Simulation summary

Within DFT (PBEsol), In (I4/mmm) (+4.5% shear strain between [001] and [100]) is found to have a mean NN distance of 3.228 Å.
Within DFT (PBEsol), ZrB₂ (P6/mmm, #191) (at the lattice parameters of TiB₂) is found to have a mean NN distance of 1.948 Å and a mean Zr-site bond distance (CN = 12) of 2.360 Å.
Within DFT (PBEsol), ordered AlAs₀.₅Sb₀.₅ (P4̄m2, #115) (+2.4% [001] uniaxial strain, lateral dimensions fixed) is found to have a mean NN distance of 2.555 Å, a minimum first-shell distance around As of 2.522 Å and a longest center-to-vertex distance in the As coordination polyhedron of 2.522 Å.
Within DFT (PBEsol), AlCu (P6₃/mmc, #194) (at the lattice parameters of SnCu) is found to have a mean NN distance of 2.589 Å and a mean Al-site bond distance (CN = 6) of 2.685 Å.
ordered Sn₀.₅Si₀.₅O₂ (I4̄, #82) (-3.6% [001] uniaxial strain, lateral dimensions fixed) was studied in DFT (r2SCAN), where its mean NN distance equals 1.677 Å, its minimum first-shell distance around Si equals 1.625 Å and its longest center-to-vertex distance in the Si coordination polyhedron equals 1.625 Å.
GaScN2 (P3m1) (on the lattice of GaAlN2) was studied in DFT (PBEsol), where its mean NN distance equals 1.900 Å and its mean Sc-site bond distance (CN = 4) equals 1.960 Å.
Within DFT (PBEsol), pyrite-type RhSe₂ (at the lattice parameters of OsSe₂) is found to have a mean NN distance of 2.464 Å and a mean Rh-site bond distance (CN = 6) of 2.464 Å.
rock-salt TiN (+2.4% [111] uniaxial strain, lateral dimensions fixed) was studied in DFT (PBEsol), where its mean NN distance equals 2.119 Å, its minimum first-shell distance around N equals 2.119 Å and its longest center-to-vertex distance in the N coordination polyhedron equals 2.119 Å.
Within DFT (PBEsol), InBNAs (R3m, #160) (at the lattice parameters of InBNP) is found to have a mean NN distance of 1.801 Å and a mean As-site bond distance (CN = 3) of 2.077 Å.
Hf₂Si (I4/mcm, #140) (at the lattice parameters of Hf₂Ga) was studied in DFT (PBEsol), where its mean NN distance equals 2.751 Å and its mean Si-site bond distance (CN = 10) equals 2.777 Å.
SrZn₂As₂ (P3̄m1, #164) (at the lattice parameters of SrZn₂Sb₂) was studied in DFT (PBEsol), where its mean NN distance equals 2.787 Å and its mean As-site bond distance (CN = 4) equals 2.674 Å.
Within DFT (PBEsol), wurtzite InN (+3.6% [112̄0] uniaxial strain, lateral dimensions fixed) is found to have a mean NN distance of 2.176 Å, a minimum first-shell distance around In of 2.176 Å and a longest center-to-vertex distance in the In coordination polyhedron of 2.184 Å.
Within DFT (PBEsol), Laves phase RbBi₂ (at the lattice parameters of KBi₂) is found to have a mean NN distance of 3.517 Å and a mean Rb-site bond distance (CN = 16) of 3.943 Å.
FeSe₂ (Pnnm, #58) (at the lattice parameters of FeTe₂) was studied in DFT (PBEsol), where its mean NN distance equals 2.506 Å and its mean Se-site bond distance (CN = 3) equals 2.539 Å.
BaSi (Cmcm) (on the lattice of SrSi) was studied in DFT (PBEsol), where its mean NN distance equals 2.831 Å and its mean Ba-site bond distance (CN = 15) equals 3.615 Å.
ordered Sc₀.₅Al₀.₅N (P4̄m2, #115) (at the lattice parameters of GaAlN₂) was studied in DFT (PBEsol), where its mean NN distance equals 1.890 Å and its mean Sc-site bond distance (CN = 4) equals 1.994 Å.